## amorphous InGaZnO_x (In/Ga/Zn molar ratio 1/3/2), Ga atom (neighbours O at 1.82, 1.84 and 1.86 Å; H at 1.60 Å; nearest metal Zn at 2.99 Å; 1.6 Å from the defect) at an O vacancy with one H 2.2 Å away (charge -1; as H on metal; the missing O was bonded to 3 Ga; the metals nearest to the vacant site are Ga at 1.6 Å, Ga at 1.6 Å, Ga at 2.5 Å, Ga at 3.2 Å and Ga at 3.3 Å)
r2SCAN results
remark: such values missed their lab check; a learned potential made the glass; metals trap two of the electrons, and in HSE06 such forms are almost never as stable as charge +1; the sign means little, as η is near 1
⁷¹Ga quadrupole coupling C_Q (eQV_zz/h): 8.8 MHz
electric field gradient asymmetry parameter: 0.95

## amorphous InGaZnO_x (In/Ga/Zn molar ratio 4/1/1), Ga atom (bonded to 4 O; to 5 O without the defect; 3.94 Å from the defect) at an O vacancy (charge +2; the missing O was bonded to 3 In and 1 Ga; nearest metals Ga at 2.3 Å, In at 2.6 Å, In at 2.6 Å, In at 2.6 Å and Zn at 2.7 Å)
LAK on r2SCAN geometries results
remark: such values missed their lab check; a learned potential made the glass
⁷¹Ga quadrupole coupling C_Q (eQV_zz/h): 24.9 MHz

## underdense amorphous InGaZnO4 of density 5.24 g/cm³, Ga atom (bonded to 4 O; 3.54 Å from the defect) at an O vacancy holding one H (charge -1; as H on metal; the missing O was bonded to 2 In and 1 Zn; nearest metals In at 1.5 Å, In at 1.8 Å, Zn at 2.1 Å, Ga at 3.3 Å and Zn at 3.5 Å)
LAK on r2SCAN geometries results
remark: such values missed their lab check; a learned potential made the glass; it may ionize in a larger cell; metals trap two of the electrons, and in HSE06 such forms are almost never as stable as charge +1
⁷¹Ga quadrupole coupling C_Q (eQV_zz/h): -21.3 MHz

## amorphous In-Ga-Zn oxide (In:Ga:Zn = 1:4:1), Ga atom (neighbours O at 1.83, 1.88 and 1.88 Å; H at 1.58 Å; nearest metal Zn at 2.99 Å; 1.58 Å from the defect) at interstitial H (charge -1; as H on metal; nearest metals Ga at 1.6 Å, Ga at 2.1 Å, In at 3.1 Å, Ga at 3.3 Å and Ga at 3.4 Å)
r2SCAN results
remark: such values missed their lab check; a learned potential made the glass; usually not the lowest form at this charge; includes a lasting rearrangement of the glass
⁷¹Ga quadrupole coupling C_Q (eQV_zz/h): 20.8 MHz
electric field gradient asymmetry parameter: 0.21

## amorphous InGaZnO_x (In/Ga/Zn molar ratio 1/2/1), Ga atom (bonded to 5 O; 3.81 Å from the defect) at interstitial H (charge -1; as a hydroxyl; nearest metals Ga at 2.5 Å, In at 2.7 Å, In at 3.0 Å, Ga at 3.1 Å and Zn at 3.1 Å)
LAK on r2SCAN geometries results
remark: such values missed their lab check; a learned potential made the glass; it may ionize in a larger cell; metals trap two of the electrons, and in HSE06 such forms are almost never as stable as charge +1
⁷¹Ga quadrupole coupling C_Q (eQV_zz/h): 14.4 MHz

## amorphous indium gallium oxide with an atomic In:Ga ratio of 1:5, Ga atom (bonded to 5 O at 1.91 to 2.17 Å), defect-free, melt-quenched sample 8
r2SCAN results
remark: such values missed their lab check; a learned potential made the glass
⁷¹Ga quadrupole coupling C_Q (eQV_zz/h): 16.5 MHz
electric field gradient asymmetry parameter: 0.88

## amorphous InGaZnO_x (In/Ga/Zn molar ratio 2/3/1), Ga atom (bonded to 5 O at 1.84 to 2.15 Å), defect-free, melt-quenched sample 5
r2SCAN results
remark: such values missed their lab check; a learned potential made the glass
⁷¹Ga quadrupole coupling C_Q (eQV_zz/h): -21.9 MHz
electric field gradient asymmetry parameter: 0.43

## amorphous Ga2O3, Ga atom (neighbours O at 1.85, 1.86, 1.92 and 1.96 Å; nearest metal Ga at 3.03 Å; 3.26 Å from the defect) at interstitial H (charge +1; as a hydroxyl; nearest metals Ga at 2.4 Å, Ga at 2.5 Å, Ga at 2.8 Å, Ga at 3.0 Å and Ga at 3.1 Å)
HSE06 on r2SCAN geometries results
remark: such values missed their lab check; a learned potential made the glass; includes a lasting rearrangement of the glass
⁷¹Ga quadrupole coupling C_Q (eQV_zz/h): 16.1 MHz
electric field gradient asymmetry parameter: 0.62